Nd/F co-substituted anatase TiO₂ with 1 Nd on the Ti sublattice and 1 F on the O sublattice per 8 f.u., lowest arrangement found, stress-free, space group Cm | LDA (remark: not checked against measurements; 4f levels left out) | theoretical band gap 2.16 eV
bare TiN(100) surface, reaction Mo(NtBu)2(NMe2)2 → Mo(NtBu)2(NMe2)* + NMe2* (Mo(NtBu)2(NMe2)2 = bis(tert-butylimido)bis(dimethylamido)molybdenum), 1.78 nm² cell | rev-vdW-DF2//r2SCAN+rVV10 (remark: not checked against measurements) | reaction energy (from the separated reactants to the adsorbed products) -3.30 eV
wurtzite GaN (P6₃mc, hexagonal), substitutional Ca impurity at the Ga site (CaGa) | r2SCAN | distance from the Ca atom to its nearest neighbour, N (charge 0) 2.20 Å | displacement of the Ca atom from the lattice site (charge 0) 0.16 Å | distance from the Ca atom to its nearest neighbour, N (charge -1) 2.20 Å | displacement of the Ca atom from the lattice site (charge -1) 0.02 Å
gaseous RuO2(OH)2⁻, doublet, anion of: dihydroxodioxoruthenium | ωB97X-D3(BJ) | shortest Ru-O distance (center to ligand) 1.704 Å | longest Ru-O distance (center to ligand) 1.945 Å | smallest O-Ru-O angle 82 degrees | largest O-Ru-O angle 118 degrees
Ga-Zn-O in the amorphous phase (Ga:Zn at. ratio 1:2), nearest metal to an H on metal at an O vacancy holding one H (charge +1) | HSE06 ΔSCF on r2SCAN geometries (remark: not checked against measurements; a learned potential made the glass; without the cell's charged background, about 0.2 eV higher per unit of positive charge; some sites include a lasting rearrangement of the glass) | core-level Ga 2p binding-energy shift (relative to its element's mean in the defect-free film, mean over 4 sites where that is Ga) 0.08 eV | core-level Ga 2p binding-energy shift (relative to its element's mean in the defect-free film, lowest of 4 sites where that is Ga) -0.04 eV | core-level Ga 2p binding-energy shift (relative to its element's mean in the defect-free film, highest of 4 sites where that is Ga) 0.21 eV
Cl replacing Al at the coincidence heterointerface of Al₃Sc(111) and the Ti-terminated (111) face of TiN, one solute atom per 0.87 nm², matched at 1:4 surface cells, rotated by 0°, TiN strained by -3.4% and -3.4% | PBEsol (remark: the same calculation in r2SCAN missed its lab check; an idealized interface, with no sites tried inside the TiN; the conductor would break within itself first) | Rice-Wang change in the work of separation per solute atom (negative if embrittling) (solute on the Al3Sc fracture surface) -2.29 eV
polar orthorhombic (Pca21) HfO₂ with Ca on 9.38% of the cation sites and compensating vacancies on 4.69% of the O sites, stress-free, one quasi-random Hf29Ca3O61 cell | r2SCAN (remark: not checked against measurements; the polar phase is strongly distorted; a more distorted form of the stress-free polar phase is lower) | lattice constant a 5.214 Å | lattice constant b 5.071 Å | lattice constant c 5.113 Å
reaction HF + GeH(OH)₂(SiH₃) → GeHF(OH)₂ + SiH₄ in aqueous solution, undissociated molecules at 1 mol/L in pure water, no explicit solvent | PBE0-D3(BJ)/SMD//B3LYP-D4 (remark: checked against only a few measurements; the continuum hydrates HF too weakly) | Gibbs energy of reaction at 25 °C -55.2 kJ/mol
clean (100) surface of germanium with p(2×2) ordering of buckled dimers, reacted HBr (split into Br (on Ge) and H (on Ge)), coverage 0.78 per nm² | r2SCAN on r2SCAN+rVV10 geometries (remark: other products may be lower) | shift of the vacuum level by the adsorbate (relative to the adsorbate-free surface) 0.24 eV
Sn on Ga's site near the interface of amorphous Al2O3 on amorphous InGa3Zn2O8, 0.7 Å into the amorphous InGa3Zn2O8 from interface 1 | HSE06 (remark: one site in one model; one charge is only metastable; the glass itself may hold the carrier; this method missed its lab check) | transition level above valence band of amorphous InGa3Zn2O8 (+1/0) 3.34 eV
thermal ALD of CoAl on Al/Co-terminated CoAl(110) from CoCp(CO)2, then AlH(CH3)2, doses: 10 Pa for 2 s then 100 Pa for 10 s, with 5 s purges | a mean-field microkinetic model on r2SCAN+rVV10//rev-vdW-DF2 (worse than guessing on published processes) (remark: this model missed its lab check; the model has no sink for the precursor's carbon, so any that stays limits growth; the slab's lower magnetic state isn't used; the cycles deposit an excess of the co-reactant's metal, with solid C favoured) | net Al growth per cycle (300 °C) 74 atoms/nm² | net Co growth per cycle (300 °C) 0.00 atoms/nm²
bare copper(111), reaction MoCl5 → MoCl4* + Cl* at a full inhibitor layer of 3-hexyne (bound by hexyne → C6H9* + ½ H2; 2.7 per nm²), 1.48 nm² cell | optB88-vdW//r2SCAN+rVV10 (remark: not checked against measurements; the inhibitors move aside, over an unknown barrier) | reaction energy (from the separated reactants to the adsorbed products) -2.09 eV
initially bare bixbyite Y2O3(111), after adsorbing 9.3 HF per nm², removal of one surface atom as H2O(g), 1.94 nm² cell | rev-vdW-DF2//r2SCAN+rVV10 (remark: not checked against measurements; a rebuilt layer, which a real surface needn't reach; an upper bound) | removal energy (at the easiest site found, with any ligands taken from the surface) 0.80 eV
SiH₂F₂ adsorbed on the (010) surface of NiSi with mixed Ni/Si termination (lattice parameters b < a < c) | optB88-vdW//rev-vdW-DF2 (remark: the same calculation in rev-vdW-DF2 missed its lab check) | adsorption energy (negative if bound) -0.72 eV | formation energy (against HF(g), SiH4(g) and H2(g)) -3.30 eV
Ru (P6₃/mmc, hexagonal), free-standing [0001] NW (diameter 0.64 nm), 10 atoms per repeat, 300 K, current along the wire | r2SCAN (remark: not checked against measurements; magnetic here, unlike the bulk, perhaps spuriously) | ballistic conductance (Fermi level shifted by -0.2 eV) 4.50 G₀ | ballistic conductance (Fermi level shifted by -0.1 eV) 2.82 G₀ | ballistic conductance (Fermi level shifted by +0.1 eV) 2.70 G₀ | ballistic conductance (Fermi level shifted by +0.2 eV) 4.22 G₀
AlH(CH₃)₂ on the mixed aluminum/scandium-terminated Al₃Sc (111) surface | detailed balance with unit sticking on optB88-vdW//rev-vdW-DF2 (remark: the same calculation in rev-vdW-DF2 missed its lab check on binding energies; some starts fell apart, so it may be short-lived) | log10 of the desorption rate constant in s⁻¹ (200 °C) 1.1 | log10 of the desorption rate constant in s⁻¹ (300 °C) 3.9 | log10 of the desorption rate constant in s⁻¹ (400 °C) 5.8
amorphous InGaZnO₄, O atom (bonded to 1 In and 2 Ga; 2.83 Å from the defect) at an O vacancy (charge 0; the missing O was bonded to 3 In and 1 Ga; nearest metals In at 1.5 Å, In at 2.1 Å, Ga at 2.5 Å, In at 2.8 Å and Ga at 3.5 Å) | r2SCAN (remark: not checked against measurements; a learned potential made the glass; with the core hole its sign may differ) | initial-state O 1s binding-energy shift (relative to its element's mean in the defect-free film) 0.27 eV | initial-state O 1s binding-energy shift (relative to the same atom without the defect) 0.12 eV
o-HfO₂ (Pca2₁, orthorhombic), substitutional Si impurity at the Hf site (SiHf), in its lowest form at each charge | HSE06 (remark: the supercell may bias an open shell's anisotropy; not checked against measurements) | change in formation energy at a hydrostatic volume change of -1.5% (charge -1, Fermi level at the valence band top) 61 meV | change in formation energy at a hydrostatic volume change of +1.5% (charge -1, Fermi level at the valence band top) -70 meV | change in formation energy at -2% biaxial strain in the (001) plane (charge -1, Fermi level at the valence band top) 45 meV | change in formation energy at +2% biaxial strain in the (001) plane (charge -1, Fermi level at the valence band top) -185 meV | change in formation energy at -1% strain under uniaxial stress along [100] (charge -1, Fermi level at the valence band top) -2 meV | change in formation energy at +1% strain under uniaxial stress along [100] (charge -1, Fermi level at the valence band top) -5 meV
Hacac adsorbed on Ir(211), Hacac: acetylacetone (enol) | r2SCAN+rVV10//rev-vdW-DF2 (remark: the same calculation in rev-vdW-DF2 missed its lab check) | adsorption energy (negative if bound) -2.76 eV | formation energy (against CH4(g), H2O(g) and H2(g)) 3.26 eV
a-HfO₂ sandwiched between two Ru(0001) electrodes, interface 1 | r2SCAN (remark: one small model of the interface) | areal density of Ru-Hf bonds from electrode to oxide 6.3 per nm² | mean length of Ru-Hf bonds from electrode to oxide 3.14 Å | areal density of Ru-O bonds from electrode to oxide 9.5 per nm² | mean length of Ru-O bonds from electrode to oxide 2.25 Å
Ag_Rh substitutional defect 0.5 Å beneath the Si-terminated MnP-type RhSi(011) surface, axes b < a < c | r2SCAN+rVV10 on rescaled rev-vdW-DF2 geometries (remark: the same calculation in rev-vdW-DF2 missed its lab check on pure metals) | substitution energy (Ag taken from solid Ag, Rh returned to solid Rh) 1.78 eV | segregation energy (from the like site 3.3 Å deep, negative if this site is favored) -0.45 eV
gas-phase reaction Zr(SiH3)4 → Zr(SiH3)3 + SiH3 | a collision-limit estimate on ωB97M-V//PBE0-D3(BJ) (remark: not checked against measurements) | log10 of an upper bound on the high-pressure rate constant in s⁻¹ (200 °C) -6.7 | log10 of an upper bound on the high-pressure rate constant in s⁻¹ (300 °C) -2.4 | log10 of an upper bound on the high-pressure rate constant in s⁻¹ (400 °C) 0.6
H-terminated Si(100)-(2×1) (initially one H per dimer atom) with 6.8 H atoms per nm² replaced by F, recoil ejection of SiF from the surface, kick along the outward normal to the group SiF as a whole, which has 3 Si-Si bonds to the surface and whose Si lies 1.51 Å below the highest atom, 1.18 nm² cell at 0 K, one trajectory after a recoil of 8.461 eV | r2SCAN molecular dynamics | force pulling the SiF back (at 103.52 fs) 0.77 eV/Å | force pulling the SiF back (at 129.67 fs) 0.43 eV/Å
non-crystalline Al₂O₃ with 7.2 surface OH groups per square nanometer, reaction O-H* + HfCl4 → O-HfCl3* + HCl at a full inhibitor layer of aniline (bound by aniline + OH* → C6H6N* + H2O; 4.5 per nm²), less one molecule per cell,, 1.11 nm² cell | rev-vdW-DF2//r2SCAN+rVV10 (remark: not checked against measurements; a higher saddle may lie on the way; from a constrained structure, not a true saddle; one patch of a glass that a learned potential made; the slab has a lower form) | transition-state energy (relative to the separated reactants) -0.14 eV | activation barrier (from the adsorbed state) 0.96 eV | shift of the transition-state energy by the inhibitor (inhibited less uninhibited surface, each at its best site) 1.18 eV